{"formula": "film of KZnF3 (110) on GaAs (110)", "xc": "r2SCAN+rVV10 with HSE06 band edges", "valence band offset (KZnF3 relative to GaAs) [eV]": -5.03, "conduction band offset (KZnF3 relative to GaAs) [eV]": 0.0399}
{"formula": "double perovskite Ca2AlTaO6", "xc": "r2SCAN", "volume per atom [Å³ per atom]": 11.1}
{"formula": "Mg4Ta2O9 (0001)/AlSb (111)B stack", "xc": "r2SCAN+rVV10", "W_sep [J m-2]": 1.67, "shortest interatomic distance across the interface [Å]": 1.79, "interface dipole Δ [eV]": -3.15}
{"formula": "ScRh3 (100)/NdS2 (100) stack", "xc": "r2SCAN+rVV10", "remark": "this method failed a lab check: work of separation", "W_sep [J m-2]": 3.08}
{"formula": "Si0.125Ge0.875/Si0.59375Ge0.40625 on Si(001)", "xc": "HSE06 + SOC", "conduction band offset (Si0.59375Ge0.40625 relative to Si0.125Ge0.875) [eV]": -0.194, "valence band offset (Si0.125Ge0.875 relative to Si0.59375Ge0.40625) [eV]": 0.491, "computed bandgap of Si0.125Ge0.875 [eV]": 0.534, "computed bandgap of Si0.59375Ge0.40625 [eV]": 0.831}
{"formula": "Pbcn W2C(101) on C2/c Y2SiO5(10-1)", "xc": "r2SCAN+rVV10 with HSE06 band edges", "remark": "this method failed a lab check: a barrier's change between two metals on one substrate", "E_c − E_F at the interface [eV]": 2.06, "E_F − E_v at the interface [eV]": 4.50}
{"formula": "R-3m RbSmO2(10-14) on Fd-3m Ge(111), fit 2", "xc": "r2SCAN+rVV10", "W_sep [J m-2]": 0.929, "shortest interatomic distance across the interface [Å]": 1.84, "interface dipole Δ [eV]": -2.63}
{"formula": "Pa-3 PdSb2(111) on R-3m RbTmO2(0001)", "xc": "r2SCAN+rVV10", "shortest interatomic distance across the interface [Å]": 3.59, "interface dipole Δ [eV]": 3.30}